Simulation summary

Task: estimate the DFT (r2SCAN) result for an extra Ru atom in amorphous CaMgSi2O6 (charge +2, mean over cells' lowest sites) (remark: this method missed its lab check; a learned potential made the glass).
Answer: NN distance around Ru 2.07 Å

Task: estimate the DFT (r2SCAN) result for an added Ru atom in a-As2Se3 (charge state 0, ground-state site in each structural model, averaged over models) (remark: this method missed its lab check; a learned potential made the glass; the guest binds to a flaw of the glass in some cells).
Answer: NN distance around Ru 2.38 Å